Simulation summary

orthorhombic Ti₅Ag [Cmmm, No. 65]; DFT (r2SCAN); elastic shear modulus: 45.9 GPa; Young's modulus of elasticity: 121 GPa; Poisson ratio (ν): 0.32; density ρ: 5.54 g/cm^3; K: 114 GPa; universal anisotropy index A^U: 1.2
tetragonal Hf₂TiRh₉ [P4/mmm, No. 123]; DFT (r2SCAN); elastic shear modulus: 127 GPa; Young's modulus of elasticity: 326 GPa; Poisson ratio (ν): 0.28; density ρ: 12.6 g/cm^3; K: 243 GPa; universal anisotropy index A^U: 0.51
wollastonite-2M (monocalcium silicate); DFT (r2SCAN); elastic shear modulus: 50.8 GPa; Young's modulus of elasticity: 131 GPa; Poisson ratio (ν): 0.29; density ρ: 2.91 g/cm^3; K: 102 GPa; universal anisotropy index A^U: 0.64 [lab value: density = 2.905 g/cm³; CaSiO3 (perovskite, Pm-3m): bulk modulus = 246 GPa (third-order Birch-Murnaghan fit, X-ray diffraction compression)]
AsTe3 [R-3m]; r2SCAN+rVV10; elastic shear modulus: 12.1 GPa; Young's modulus of elasticity: 34.0 GPa; Poisson ratio (ν): 0.41; density ρ: 6.69 g/cm^3; K: 61.2 GPa; universal anisotropy index A^U: 4.9
hexagonal NdP₃O₉·3H₂O [P-6, No. 174]; DFT (r2SCAN); elastic shear modulus: 21.6 GPa; Young's modulus of elasticity: 56.0 GPa; Poisson ratio (ν): 0.29; density ρ: 3.08 g/cm^3; K: 38.1 GPa; universal anisotropy index A^U: 1.8
rhombohedral Ta₃V₈Pt [R3m, No. 160]; DFT (r2SCAN); elastic shear modulus: 82.7 GPa; Young's modulus of elasticity: 219 GPa; Poisson ratio (ν): 0.33; density ρ: 10.9 g/cm^3; K: 211 GPa; universal anisotropy index A^U: 0.01
monoclinic BaGaF₅ [P2₁, No. 4]; DFT (r2SCAN); elastic shear modulus: 22.2 GPa; Young's modulus of elasticity: 58.2 GPa; Poisson ratio (ν): 0.31; density ρ: 5.10 g/cm^3; K: 47.7 GPa; universal anisotropy index A^U: 0.63
monoclinic Sc₂Hf₃Zr₂ [C2/m, No. 12]; DFT (r2SCAN); elastic shear modulus: 51.9 GPa; Young's modulus of elasticity: 130 GPa; Poisson ratio (ν): 0.25; density ρ: 8.34 g/cm^3; K: 87.6 GPa; universal anisotropy index A^U: 0.16
trigonal Ca₂Au₆Ga [P-3m1, No. 164]; DFT (r2SCAN); elastic shear modulus: 11.4 GPa; Young's modulus of elasticity: 32.9 GPa; Poisson ratio (ν): 0.44; density ρ: 12.1 g/cm^3; K: 93.0 GPa; universal anisotropy index A^U: 2.3
tetragonal FePt₉Sn₂ [P4/mmm, No. 123]; DFT (r2SCAN); elastic shear modulus: 72.2 GPa; Young's modulus of elasticity: 196 GPa; Poisson ratio (ν): 0.36; density ρ: 18 g/cm^3; K: 229 GPa; universal anisotropy index A^U: 0.15
rhombohedral Pt₃Sn₄ [R-3m, No. 166]; DFT (r2SCAN); elastic shear modulus: 39.2 GPa; Young's modulus of elasticity: 106 GPa; Poisson ratio (ν): 0.36; density ρ: 11.8 g/cm^3; K: 125 GPa; universal anisotropy index A^U: 0.53
hexagonal YFeCo [P-6m2, No. 187]; DFT (r2SCAN); elastic shear modulus: 50.9 GPa; Young's modulus of elasticity: 132 GPa; Poisson ratio (ν): 0.30; density ρ: 6.35 g/cm^3; K: 106 GPa; universal anisotropy index A^U: 0.29
Ca3IrO6 [P21/c]; DFT (r2SCAN); elastic shear modulus: 62.0 GPa; Young's modulus of elasticity: 161 GPa; Poisson ratio (ν): 0.29; density ρ: 5.31 g/cm^3; K: 129 GPa; universal anisotropy index A^U: 0.36
NiCu4Ga [C2/m]; DFT (r2SCAN); elastic shear modulus: 52.8 GPa; Young's modulus of elasticity: 143 GPa; Poisson ratio (ν): 0.36; density ρ: 9.09 g/cm^3; K: 165 GPa; universal anisotropy index A^U: 2.5
orthorhombic YNiAl [Pnma, No. 62]; DFT (r2SCAN); elastic shear modulus: 37.9 GPa; Young's modulus of elasticity: 101 GPa; Poisson ratio (ν): 0.33; density ρ: 5.36 g/cm^3; K: 98.9 GPa; universal anisotropy index A^U: 0.76
ScPd4Sb [C2/m]; DFT (r2SCAN); elastic shear modulus: 31.5 GPa; Young's modulus of elasticity: 88.2 GPa; Poisson ratio (ν): 0.40; density ρ: 9.91 g/cm^3; K: 147 GPa; universal anisotropy index A^U: 4.6
hexagonal Hf₆NiBi₂ [P-62m, No. 189]; DFT (r2SCAN); elastic shear modulus: 66.1 GPa; Young's modulus of elasticity: 168 GPa; Poisson ratio (ν): 0.27; density ρ: 13.4 g/cm^3; K: 120 GPa; universal anisotropy index A^U: 0.17
Ti2Si [I4/mcm]; DFT (r2SCAN); elastic shear modulus: 109 GPa; Young's modulus of elasticity: 263 GPa; Poisson ratio (ν): 0.21; density ρ: 4.44 g/cm^3; K: 149 GPa; universal anisotropy index A^U: 0.21
tetragonal Nb₅WMn₄ [P4/mmm, No. 123]; DFT (r2SCAN); elastic shear modulus: 88.9 GPa; Young's modulus of elasticity: 236 GPa; Poisson ratio (ν): 0.33; density ρ: 9.74 g/cm^3; K: 231 GPa; universal anisotropy index A^U: 0.69
tetragonal Nb₁₄VW [P4/mmm, No. 123]; DFT (r2SCAN); elastic shear modulus: 37.4 GPa; Young's modulus of elasticity: 105 GPa; Poisson ratio (ν): 0.40; density ρ: 9.02 g/cm^3; K: 177 GPa; universal anisotropy index A^U: 1.2
tetragonal Zr₂Pd₉Ga [P4/mmm, No. 123]; DFT (r2SCAN); elastic shear modulus: 78.2 GPa; Young's modulus of elasticity: 205 GPa; Poisson ratio (ν): 0.31; density ρ: 10.8 g/cm^3; K: 181 GPa; universal anisotropy index A^U: 0.32
Zr4InSnC2 [P-6m2]; DFT (r2SCAN); elastic shear modulus: 89.6 GPa; Young's modulus of elasticity: 219 GPa; Poisson ratio (ν): 0.22; density ρ: 7.08 g/cm^3; K: 132 GPa; universal anisotropy index A^U: 0.00
Zr4Pd3Au [Pm]; DFT (r2SCAN); elastic shear modulus: 32.1 GPa; Young's modulus of elasticity: 89.6 GPa; Poisson ratio (ν): 0.40; density ρ: 9.45 g/cm^3; K: 139 GPa; universal anisotropy index A^U: 2.7
monoclinic Hf₂ZrO [Cc, No. 9]; DFT (r2SCAN); elastic shear modulus: 77.3 GPa; Young's modulus of elasticity: 198 GPa; Poisson ratio (ν): 0.28; density ρ: 11.1 g/cm^3; K: 152 GPa; universal anisotropy index A^U: 0.29
Mg2CoH5 [P4/nmm]; DFT (r2SCAN); elastic shear modulus: 60.3 GPa; Young's modulus of elasticity: 143 GPa; Poisson ratio (ν): 0.19; density ρ: 2.93 g/cm^3; K: 76.5 GPa; universal anisotropy index A^U: 0.03 [lab value: density = 2.882 g/cm³]
rhombohedral In₃TeSe₃ [R-3, No. 148]; r2SCAN+rVV10; elastic shear modulus: 15.3 GPa; Young's modulus of elasticity: 39.7 GPa; Poisson ratio (ν): 0.29; density ρ: 5.69 g/cm^3; K: 30.0 GPa; universal anisotropy index A^U: 1.2
cubic Ca₄Ag₃F₁₂ [Im-3, No. 204]; DFT (r2SCAN); elastic shear modulus: 21.2 GPa; Young's modulus of elasticity: 57.7 GPa; Poisson ratio (ν): 0.36; density ρ: 3.85 g/cm^3; K: 70.2 GPa; universal anisotropy index A^U: 0.54
Pd3AuSb6Te2 [R-3]; DFT (r2SCAN); elastic shear modulus: 35.8 GPa; Young's modulus of elasticity: 94.7 GPa; Poisson ratio (ν): 0.32; density ρ: 8.65 g/cm^3; K: 88.0 GPa; universal anisotropy index A^U: 0.47
orthorhombic Nb₂MoSb [Ama2, No. 40]; DFT (r2SCAN); elastic shear modulus: 103 GPa; Young's modulus of elasticity: 263 GPa; Poisson ratio (ν): 0.28; density ρ: 9.48 g/cm^3; K: 200 GPa; universal anisotropy index A^U: 0.14
monoclinic C₁₀H₉BrClNO₂ [P2₁, No. 4]; r2SCAN+rVV10; elastic shear modulus: 7.4 GPa; Young's modulus of elasticity: 19.2 GPa; Poisson ratio (ν): 0.30; density ρ: 1.94 g/cm^3; K: 15.8 GPa; universal anisotropy index A^U: 1.0
monoclinic Au₃InAl [P2₁/m, No. 11]; DFT (r2SCAN); elastic shear modulus: 17.2 GPa; Young's modulus of elasticity: 48.5 GPa; Poisson ratio (ν): 0.41; density ρ: 12.8 g/cm^3; K: 83.2 GPa; universal anisotropy index A^U: 1.8
monoclinic Ti₅Ta₂Al₂ [C2/m, No. 12]; DFT (r2SCAN); elastic shear modulus: 51.9 GPa; Young's modulus of elasticity: 137 GPa; Poisson ratio (ν): 0.32; density ρ: 7.10 g/cm^3; K: 129 GPa; universal anisotropy index A^U: 2.9